When ordered In0.25Al0.75N (Pmn21) is calculated with HSEsol, the theoretical band gap is 4.04 eV.
When TaNbO4F2 (Pmmn) is calculated with r2SCAN+rVV10, the formation energy is -3.17 eV/atom.
When a CeZr2N4(130) slab (Cmcm) is calculated with r2SCAN, the ionization energy is 3.57 eV.
We ran r2SCAN on Cr3Pt2N2 (P-3m1) and found that its net magnetic moment is 0.00 μB/atom.
When a Ni3Ga2Al(10-13) slab (P6/mmm) (no spin) is calculated with r2SCAN, the surface energy is 1.82 J/m2.
When a Si2O3Se(011) slab (Ima2) is calculated with r2SCAN (remark: may be polar), the surface energy is 1.78 J/m2.
We ran r2SCAN+rVV10 on a ZnTiN2(10-1) slab (P21) and found that its surface energy is 1.60 J/m2.
We ran r2SCAN on the (21-30) surface of Ti2Re (P-3m1) and found that its work function is 4.04 eV.
We ran r2SCAN on BaIn2Te4 (I422) and found that its formation energy is -0.97 eV/atom.
We ran r2SCAN on KBa6GdZr2Ti6O24 (Cm) and found that its shear modulus is 69 GPa and its Young's modulus is 176 GPa.
When Pt2CuGa (I4/mmm) is calculated with r2SCAN, the net magnetic moment is 0.00 μB/atom.
When Pb2LuTaO6 (P21/c) is calculated with r2SCAN+rVV10, the net magnetic moment is 0.00 μB/atom.